Calculated properties

| Formula | Symmetry | System | Functional | Result |
|---|---|---|---|---|
| Ba3SnTa2O9 | P63/m | - | HSE06 | theoretical VBM–CBM gap 3.16 eV |
| ordered Cs₀.₅K₀.₅RhO₂ | P2/m | temperature: 300 | Boltzmann equation in PET-MAD (on a structure that the potential relaxed and DFT didn't) | MLIP-BTE ⟨κ_lat⟩ at 300 K 13.10 W/mK; largest eigenvalue of the κl tensor at 300 K (MLIP + BTE) 20.30 W/mK; min. principal κL (300 K, BTE, MLIP) 5.60 W/mK; highest-to-lowest directional ratio of lattice thermal conductivity κl at 300 K obtained by solving the BTE with a machine learning potential (MLP) 3.63; mean phonon thermal conductivity κph at 300 K for isotopically pure material (Boltzmann transport, machine-learned force field) 13.10 W/mK; average phonon linewidth-to-frequency ratio at 300 K from the Boltzmann transport equation with a machine-learned interatomic potential 1.0 % |